r2SCAN + spin-orbit coupling predicts that holes in TaTe4 (P4/mcc) (remark: The undoped crystal's own electrons and holes change the coefficient by 10 μV/K or more up to 10²¹ per cm³ at 300 K, up to 10²¹ at 600 K and up to 10²¹ at 900 K, and the second set's often at heavier doping and lower temperature too. Those values, of which some even have their sign reversed, hang on the overlap, and on giving electrons and holes the same relaxation time. r2SCAN can close a real gap. HSE06 gives these bands no gap) has a Seebeck coefficient (1e+18 cm⁻³ doping, 300 K) of -6 μV/K, a Seebeck coefficient (1e+19 cm⁻³ doping, 300 K) of -6 μV/K, a Seebeck coefficient (1e+20 cm⁻³ doping, 300 K) of -6 μV/K and a Seebeck coefficient (1e+21 cm⁻³ doping, 300 K) of -7 μV/K.